Computed values

[G₀W₀@r2SCAN + r2SCAN relaxation energies] magnesia, P_i (remark: a lower state may be missing; the host's gap may be too narrow; not converged with the cell's size; not checked against measurements): charge-state transition level (0/−1) referenced to the VBM = 4.63 eV
[DD-RSH-CAM] C [Fd-3m], Sn on C's site (remark: not converged with the cell's size): charge-state transition level (+1/0) referenced to the VBM = 0.39 eV, charge-state transition level (+1/0) under the CBM = 5.17 eV
[hybrid DFT (HSE06)] germanium, Cu_Ge, net spin 2 μB at charge -1 and 1 μB at charge -2 (remark: the spin is unsure): charge-state transition level (−1/−2) referenced to the VBM = 0.36 eV, charge-state transition level (−1/−2) under the CBM = 0.44 eV [measured: Ge (Fd-3m): defect level above the valence band 0.33 eV (for Cu, acceptor, second of three levels), defect level below the conduction band 0.259 eV (for Cu, substitutional, acceptor 2-/3-, Arrhenius activation energy, n-type, DLTS)]
[hybrid DFT (HSE06)] indium gallium zinc oxide [P2/m], Zn_In, with its cations ordered, in its lowest form at each charge (remark: its two charges lie on unlike sites or axes; not checked against measurements): charge-state transition level (0/−1) referenced to the VBM = 0.53 eV, ∂(ε(0/-1) − E_VBM)/∂P = 0 meV/GPa, d[EC − ε(0/-1)]/dP = 23 meV/GPa
[hybrid DFT (HSE06)] nitrogen incorporated in place of oxygen in an amorphous oxide of In, Ga and Zn in the atomic ratio 2:3:1, at an O site originally bonded to Ga at 1.87 Å, Ga at 2.04 Å, In at 2.26 Å, In at 2.41 Å (remark: a learned potential made the glass; not checked against measurements, and a related check on crystals missed; one site in one model; may include the glass's own relaxation): charge-state transition level (+1/−1) referenced to the VBM = 1.42 eV
[hybrid DFT (HSE06)] a vacancy of Pt in free-standing monolayer 1T-PtS2 (remark: the defect holds the carrier little better than the perfect sheet does; such values missed their lab check): charge-state transition level (+2/+1) referenced to the VBM = -0.38 eV, charge-state transition level (+2/+1) under the CBM = 3.07 eV, defect level ε(+2/+1) with respect to the vacuum level = -7.40 eV
[r2SCAN with HSE06 band edges] B-tantalum(V) oxide, Pt_Ta (remark: spin-orbit coupling matters here, and is left out; less sure for a partly filled d or f shell; a charge may not be stable; the host's gap is unsure): charge-state transition level (−2/−3) referenced to the VBM = 3.84 eV, charge-state transition level (−2/−3) under the CBM = 0.90 eV
[r2SCAN+rVV10 with HSE06 band edges] zinc-blende InSb [F-43m], H on Sb's site (remark: an unsure finite-size correction; a lower state may be missing; spin-orbit coupling matters here, and is left out; a charge may not be stable; this method missed its lab check): charge-state transition level (+2/0) referenced to the VBM = 0.18 eV, charge-state transition level (+2/0) under the CBM = 0.18 eV
[rev-vdW-DF2] freestanding hexagonal BN monolayer with one B atom replaced by C and one H atom adsorbed next to it (remark: the same atoms are lower as another defect; one charge is never the lowest in HSE06 (negative U); such values missed their lab check): charge-state transition level (+2/+1) referenced to the VBM = -1.21 eV, defect level ε(+2/+1) with respect to the vacuum level = -7.19 eV
[DFT (r2SCAN)] an extra Co atom in hydrogenated amorphous silicon carbide (SiC:H) with 42% H, mean over cells' lowest sites (remark: not checked against measurements; the glass is a bond-switching model): charge-state transition level (+1/0) referenced to the VBM = 0.74 eV, charge-state transition level (0/−1) referenced to the VBM = 1.77 eV
[DD-RSH-CAM] tetragonal lead titanium oxide, P_O, on the 1b site with 1 Ti neighbours at a mean 1.76 Å (remark: an unsure finite-size correction; a lower state may be missing; this method missed its lab check): charge-state transition level (+7/−1) referenced to the VBM = 2.03 eV, charge-state transition level (+7/−1) under the CBM = 1.85 eV
[DFT (r2SCAN)] wurtzite AlN [P63mc], Zn on Al's site, net spin 1 μB at charge 0 and 0 μB at charge -1 (remark: this method missed its lab check): charge-state transition level (0/−1) referenced to the VBM = 0.55 eV, charge-state transition level (0/−1) under the CBM = 4.36 eV [measured: AlN (wurtzite, P63mc): defect level above the valence band 740 meV (film, for Zn, acceptor, photoluminescence)]